At the HSE level, LuPt$_{2}$Al (Fm$\bar{3}$m, No. 225) (remark: doubtful: the cell is unstable against strain in DFT) shows an elastic stiffness constant C$_{11}$ of 166.6 GPa, an elastic stiffness constant C$_{12}$ of 142.8 GPa and an elastic stiffness constant C$_{44}$ of -44.30 GPa.
At the HSE level, titanium monosilicide (P4/mmm, No. 123) (remark: doubtful: the cell is unstable against strain in DFT) shows an elastic stiffness constant C$_{11}$ of 289.3 GPa, an elastic stiffness constant C$_{12}$ of 33.29 GPa, an elastic stiffness constant C$_{13}$ of 97.84 GPa, an elastic stiffness constant C$_{33}$ of 288.4 GPa and an elastic stiffness constant C$_{44}$ of 79.59 GPa.
At the PET-MAD-S 1.6 (machine-learned potential) level, SrSc$_{2}$S$_{4}$ (I422, No. 97) (remark: doubtful: the cell is unstable against strain in DFT) shows an elastic stiffness constant C$_{11}$ of 57.21 GPa, an elastic stiffness constant C$_{12}$ of 12.80 GPa, an elastic stiffness constant C$_{13}$ of 12.37 GPa, an elastic stiffness constant C$_{33}$ of 126.2 GPa and an elastic stiffness constant C$_{44}$ of -1.31 GPa.